PET-OMat-S (machine-learned potential) gives Zr6GaSi [#200] a longitudinal acoustic velocity (polycrystalline average) of 4.754 km s⁻¹, a transverse sound velocity v_t of the polycrystalline aggregate of 2.384 km s⁻¹ and an elastic Debye temperature θ_D of 291.1 K. PBEsol predicts that Cd3Sn3Bi2AsSb3 [#8] has a longitudinal acoustic velocity (polycrystalline average) of 2.942 km s⁻¹, a transverse sound velocity v_t of the polycrystalline aggregate of 1.321 km s⁻¹ and an elastic Debye temperature θ_D of 136.8 K. PET-MAD-S 1.6 (machine-learned potential) gives TiPtCu4 [#216] a longitudinal acoustic velocity (polycrystalline average) of 4.859 km s⁻¹, a transverse sound velocity v_t of the polycrystalline aggregate of 2.591 km s⁻¹ and an elastic Debye temperature θ_D of 369.5 K. PBEsol gives ZrNb2CN2 [#44] a longitudinal acoustic velocity (polycrystalline average) of 8.151 km s⁻¹, a transverse sound velocity v_t of the polycrystalline aggregate of 4.663 km s⁻¹ and an elastic Debye temperature θ_D of 690.3 K. PBEsol gives AlBP2 [#8] a longitudinal acoustic velocity (polycrystalline average) of 8.882 km s⁻¹, a transverse sound velocity v_t of the polycrystalline aggregate of 5.222 km s⁻¹ and an elastic Debye temperature θ_D of 689.0 K. PBEsol predicts that Sr2ZnGa3 [Cm] has a longitudinal acoustic velocity (polycrystalline average) of 4.129 km s⁻¹, a transverse sound velocity v_t of the polycrystalline aggregate of 2.518 km s⁻¹ and an elastic Debye temperature θ_D of 292.6 K. PET-OMat-S (machine-learned potential) predicts that ScHfCo4 [#216] has a longitudinal acoustic velocity (polycrystalline average) of 4.992 km s⁻¹, a transverse sound velocity v_t of the polycrystalline aggregate of 2.626 km s⁻¹ and an elastic Debye temperature θ_D of 368.2 K. PET-OMAD-S (machine-learned potential) predicts that VPtGa [#216] has a longitudinal acoustic velocity (polycrystalline average) of 4.739 km s⁻¹, a transverse sound velocity v_t of the polycrystalline aggregate of 2.234 km s⁻¹ and an elastic Debye temperature θ_D of 294.2 K.